clean monoclinic HfO2(001) surface, surface Hf atom (bonded to 5 O, and to F of the adsorbate; 0.8 Å below the adsorbate-free surface's top heavy atom) beside reacted F2 (split into 2 × F (on Hf)), adsorbed at an areal density of 0.95/nm²
functional: PBEsol ΔSCF on r2SCAN+rVV10 geometries
remark: its lab check passed, but had no case like this; the surface is metastable, as it has a lower form; its calibration, in a metal, may not carry over; other products may be lower; less sure for a transition metal in a compound
BE(Hf 4f7/2) relative to E_vac of the surface prior to adsorption (single-line experimental calibration): 21.73 eV

bare wurtzite ZnO(10-10), etch step SF4(g) → F (on 2 Zn) + SF3 (on 1 O) (SF4 breaking its S-F bond), 1.34 nm² cell
functional: r2SCAN+rVV10
remark: not checked against measurements; a barrierless path may exist; the path starts from an adduct; the saddle covers only a later part of the step
forward barrier from the adsorbed state: 0.07 eV
barrier height relative to the separated reactants: -1.43 eV

interstitial O atom in the vicinity of the a-Al2O3/a-InGa3Zn2O8 interface, depth of 0.2 Å in amorphous InGa3Zn2O8 from interface 1, 1 O neighbor(s) in charge state +2, 2 Ga and 2 Zn neighbor(s) in charge state -2
functional: HSE
remark: one site in one model; a metastable level; includes a wider rearrangement of the stack; its depth differs with its charge; this method missed its lab check
(+1/-1) charge transition level above the a-InGa3Zn2O8 VBM: 1.85 eV

(10-10) facet of LaCl3, ligand transfer Cl* + HCOOH → HCOO* + HCl, which hands HCOO to a top La atom (originally bonded to 8 Cl), periodic surface cell, 1.96 nm² in area
functional: ωB97M-V//r2SCAN+rVV10
remark: not checked against measurements
binding energy of the reactant on the surface before reaction (negative if bound): -1.14 eV
reaction energy from the separated reactants to the separated products: -0.33 eV
reaction energy before product desorption, relative to the separated reactants: -0.54 eV
reaction energy of the product desorption step: 0.21 eV

single Au adatom on unpassivated W-terminated WC(0001)
functional: r2SCAN+rVV10
remark: this method missed its lab check on metal adatoms
adatom binding energy relative to the free atom (negative = bound): -4.153 eV

cuprite Cu2O, substitutional chlorine impurity at the oxygen site, net spin moment: 1 μB for charge 0, 0 μB for charge -1, metastable defect configuration for charge -1
functional: HISS
remark: it has rearranged away from the named sites; one charge is never the lowest (negative U); such barriers missed their lab check, and real ones can be far lower
classical activation energy for electron capture at charge 0, from the CC diagram: 0.36 eV
electron capture barrier from Marcus theory (initial charge state 0): 0.26 eV
ΔEb for h⁺ capture (Marcus), initial charge state -1: 1.68 eV

(0001) surface of β-Si3N4 with NH2 and NH coverages of 6.0 and 6.0 nm⁻², N atom (in Cl2H3N2Si; bonded to 2 H and N; accepting an H bond from N, donating an H bond to N) of the adsorbed product of the step N-SiCl3* + N2H4 → N-SiCl2(NHNH2)* + HCl (earlier: SiCl4 binds at N-H and loses Cl as HCl), adsorbed at an areal density of 0.67/nm²
functional: PBEsol ΔSCF on r2SCAN+rVV10 geometries
remark: its lab check passed, but had no case like this; the product may have lower forms
BE(N 1s) relative to E_vac of the surface prior to adsorption (single-line experimental calibration): 404.46 eV
N 1s CLS relative to the substrate component: 3.91 eV

quartz (SiO2) (P3221), magnesium–gallium defect pair (Mg_Si–Ga_Si), charge 0, spin 1/2, about C1 symmetry, nucleus: Mg with 4 O at 1.83 to 2.27 Å, part of the defect, 2.13 Å from the atom with the most spin
functional: DD-PBE0 on HSE06 geometries
remark: the isotropic part lacks core polarization
²⁵Mg isotropic hyperfine coupling constant: 1.85 MHz
axial component b of the ²⁵Mg hyperfine tensor (A∥ = A_iso + 2b): -0.24 MHz

sinoite (Si2N2O), oxygen-on-nitrogen antisite, net spin moment: 0 μB for charge -1, 1 μB for charge -2, metastable defect configuration for charge -2
functional: r²SCAN
remark: one charge is never the lowest (negative U); one charge would lose its carrier to a band; such values missed their lab check
lattice relaxation energy in charge state -1, starting from the relaxed structure of charge state -2: 1.83 eV
Huang–Rhys factor in charge state -1, starting from the geometry of charge state -2: 49
effective harmonic phonon energy of the q = -1 potential energy curve in the -1/-2 configuration coordinate diagram: 34 meV
effective harmonic phonon energy of the q = -2 potential energy curve in the -1/-2 configuration coordinate diagram: 29 meV
PL band width W(0 K) for hole capture by the -2 state: 0.64 eV

the reaction CH2* → CH* + H* on Ir(100)
functional: RPBE//rev-vdW-DF2
remark: not checked against measurements
ΔEr (each adsorbed species calculated separately): -0.71 eV

a-GaZnO (Ga:Zn = 1:2), O atom (bonded to 1 Ga and 3 Zn; 2.95 Å from the defect) at an O vacancy (charge 0; the missing O was bonded to 1 Ga and 2 Zn; nearest metals Ga at 1.5 Å, Zn at 1.5 Å, Zn at 1.9 Å, Ga at 3.0 Å and Zn at 3.3 Å)
functional: HSE06 on r2SCAN geometries
remark: such values missed their lab check; a learned potential made the glass
NQCC C_Q for ¹⁷O: -1.41 MHz

clean Mo(110), one impact of a neutral 75 eV Ar atom, launched straight down at a 0 K slab, toward a spot 0.1 Å from the middle of the widest space between top atoms, on a line 1.56 Å from one top Mo and 1.72 Å from a second, depths counted down from the highest host atom, negative values lying above it
functional: r2SCAN molecular dynamics
remark: one trajectory, not a mean
projectile depth at 22.1 fs: -0.04 angstrom
projectile depth at 26.4 fs: 0.61 angstrom
projectile depth at 30.4 fs: 1.05 angstrom
projectile depth at 68.8 fs: 0.84 angstrom
projectile depth at 163.4 fs: -0.83 angstrom
projectile depth at 225.9 fs: -2.69 angstrom

reactant complex of the gas-phase protolysis YCp3 + CH3OH → Y(CH3O)Cp2 + CpH, singlet state
functional: ωB97X-D3(BJ)
S − S(separated reactants) at 298 K and 1 bar: -143.9 J/(mol K)
net Hirshfeld charge on the first reactant moiety: -0.20 e

a-InGaZnO (In:Ga:Zn = 1:4:1), Ga atom (bonded to 4 O and 1 H; to 4 O without the defect; 1.76 Å from the defect) at interstitial H (charge -1; as H on metal; nearest metals Ga at 1.7 Å, Ga at 1.8 Å, Ga at 2.6 Å, Zn at 2.7 Å and In at 3.1 Å)
functional: r²SCAN
remark: such values missed their lab check; a learned potential made the glass; usually not the lowest form at this charge; the sign means little, as η is near 1
quadrupole interaction constant C_Q of the ⁷¹Ga nucleus: -11.5 MHz
quadrupolar asymmetry: 0.95

Rh(C2H4)2(acac) on Rh(100), acac: acetylacetonate
functional: rev-vdW-DF2
remark: this method missed its lab check
adsorbate binding energy (negative = attractive): -3.04 eV
energy of formation from Rh(s), CH4(g), H2O(g) and H2(g): 7.04 eV

Ga-site vacancy close to the Al2O3/In0.5Ga0.5As(001) interface (As-terminated substrate), d = 2.4 Å from interface 2 into In0.5Ga0.5As, bottom As-terminated (001) face of In0.5Ga0.5As facing Al2O3, 4-fold As coordination
functional: HSE
remark: one site in one model; one charge is only metastable; the defect moves or rebonds away from this site; this method missed its lab check
(+1/0) charge transition level above the VBM of In0.5Ga0.5As: 1.12 eV
thermodynamic transition level (+1/0), energy below the conduction band edge of In0.5Ga0.5As: -0.60 eV
(+1/0) charge transition level above the a-Al2O3 VBM: 4.70 eV
(+1/0) charge transition level below the CBM of amorphous Al2O3: 0.74 eV

vapor-phase ligand metathesis of Ta(CH3)3Cl2 with Ga(CH3)3 giving Ta(CH3)4Cl and Ga(CH3)2Cl
functional: ωB97M-V//ωB97X-D3(BJ)
κ_Eckart (highest TS, 100 °C): 1
κ_Eckart (highest TS, 200 °C): 1
κ_Eckart (highest TS, 300 °C): 1
κ_Eckart (highest TS, 400 °C): 1

interstitial Cl atom in the vicinity of the a-SiO2/a-InGaZnO4 interface, depth of 0.1 Å in amorphous InGaZnO4 from interface 2, 1 O neighbor(s) in charge state +1, 1 In and 1 Si neighbor(s) in charge state -1
functional: r²SCAN
remark: one site in one model; a metastable level in HSE06; the glass itself may hold the carrier; the same calculation in HSE06 missed its lab check
(+1/0) charge transition level above the a-InGaZnO4 VBM: 0.93 eV
(0/-1) charge transition level above the a-InGaZnO4 VBM: 0.22 eV

BaZrO3 (perovskite, 8 f.u. cell, 1 C in place of Zr), fully optimized at 0 GPa, space group R3m, pseudocubic axes chosen so that a ≤ b ≤ c
functional: r2SCAN+rVV10
remark: not checked against measurements; the cell is polar, so this may be a frozen ferroelectric's response; its symmetry isn't settled; includes local shifts around the defects
polarization estimated from nominal ionic charges: 25.6 μC/cm2

reaction Ni(iPr-amd)2* → Ni(CH3CH(CH2)NC(CH3)NCH(CH3)CH3)(iPr-amd)* + H* on Al/Ni-terminated NiAl(110) precovered with 0.6 iPr-amd per nm², 1.64 nm² cell, iPr-amd: N,N'-diisopropylacetamidinate
functional: RPBE//rev-vdW-DF2
remark: the layer rearranges into a higher form than its reference, and a lower one may exist; the reactant is unbound in this method, so this means little
energy barrier for the surface reaction from the adsorbed initial state: 1.14 eV

hexafluorobutadiene adsorbed on chlorinated rutile TiO2(110), with 2.6 terminal Cl and 2.6 bridging Cl per nm², adsorbed as the whole molecule, 0.87 per square nanometre
functional: r2SCAN+rVV10
shortest F-Ti bond length between adsorbate and surface: 2.29 angstrom
largest C-F bond length change upon adsorption: 0.038 angstrom
largest adsorption-induced change in C-C bond length: -0.019 angstrom

0.25 ML O(hcp)/Ru(0001)-(2×2), Br atom (in Br3Ti; bonded to Ti, and to Ru of the surface) of reacted TiBr4 (split into Br3Ti (on O and Ru) and Br (on Ru)), adsorbed at an areal density of 0.99/nm²
functional: r2SCAN+rVV10
remark: other products may be lower
d(Br–Ti): 2.45 angstrom
Br–Ru(surf) bond length: 2.59 angstrom
z − z(top heavy atom of the adsorbate-free surface): 1.4 angstrom

a-InGaZnO (In:Ga:Zn = 1:1:4), Zn atom (bonded to 4 O; 1.89 Å from the defect) at an O vacancy (charge +2; the missing O was bonded to 4 Zn; nearest metals Zn at 1.9 Å, Zn at 2.0 Å, Zn at 2.2 Å, Zn at 2.5 Å and Zn at 3.4 Å)
functional: r²SCAN
remark: not checked against measurements; a learned potential made the glass; includes a lasting rearrangement of the glass; without the cell's charged background, about 0.2 eV higher per unit of positive charge; with the core hole its sign may differ
Zn 1s binding energy shift in the initial-state approximation, relative to the Zn mean in the pristine film: 0.49 eV
ΔEB(Zn 1s, initial state) with respect to the same site in the defect-free cell: 0.45 eV

GaInZnO4 (R3m), substitutional cobalt impurity at the zinc site, ordered structure, charge state +1, 4 unpaired electrons
functional: r²SCAN
separation between cobalt and its 5th closest neighboring oxygen atom: 2.32 angstrom
k_stretch(Co–O) for the 5th nearest O: -0.9 eV/Å²